Computed values

GGA-PBEsol run on Ti4AuIn3 in P4/mmm, using the Zr4AuIn3 cell parameters finished: resistivity at 300 K = 47.3 μΩ cm
HSE06 run on phi-AgIn2 in I4/mcm, biaxial ε∥ = -4.5%, (110) plane finished: density of states within about 0.2 eV of the Fermi level = 0.302 states/eV per atom, mean in-plane stress, positive in tension = -4.916 GPa
GGA-PBEsol run on Cd7S2Se2Te3 in R3m finished: lowest optical phonon at the zone centre (negative if imaginary) = 16.78 cm⁻¹
PET-MAD-S 1.6+D3(BJ) (machine-learned potential) run on PdPbF6 in R-3, biaxial ε∥ = -2%, (0001) plane finished: lowest optical phonon at the zone centre (negative if imaginary) = 85.69 cm⁻¹
r²SCAN run on Ba2PtO4 in Pbam finished: volume = 16.2 Å³ per atom
vdW-DF3-opt2 run on CaCdCu4 in F-43m finished: density of states within about 0.2 eV of the Fermi level = 0.581 states/eV per atom
r²SCAN run on HgBi2 in P-3m1 finished: calculated band gap = 0.00 eV
r²SCAN run on IrN2 in P21/c, +2.4% biaxial strain in the (010) plane, other dimensions held finished: lowest optical phonon at the zone centre (negative if imaginary) = 164.4 cm⁻¹
PET-OMat-S+D3(BJ) (machine-learned potential) run on InGaP2 in P3m1, under 0.5 GPa pressure finished: volume = 22.7 Å³ per atom
GGA-PBEsol run on CdIn4Sb4S in R3m finished: lowest optical phonon at the zone centre (negative if imaginary) = 23.81 cm⁻¹
optB86b-vdW run on BaMg2O3 in Immm finished: calculated band gap = 3.26 eV
r²SCAN run on Sr4Se2BrCl3 in Cm, using the Sr4Te2BrCl3 cell parameters finished: mean distance to the nearest neighbour = 3.051 Å, mean distance from the Se site to its 6 nearest neighbours = 3.295 Å
LDA run on Sc3RuRh2Ga3 in P-62m finished: density of states within about 0.2 eV of the Fermi level = 0.772 states/eV per atom
GGA-PBEsol run on MoW3O12 in Pm, biaxial ε∥ = +1.6%, (001) plane (remark: without LO-TO splitting) finished: top optical phonon = 1006 cm⁻¹
SevenNet-l3i5 (machine-learned potential) run on MgGaP in P4/nmm finished: lowest optical phonon at the zone centre (negative if imaginary) = 36.25 cm⁻¹
HISS run on Cs2TeI4 in I4/mmm finished: lowest optical phonon at the zone centre (negative if imaginary) = 17.89 cm⁻¹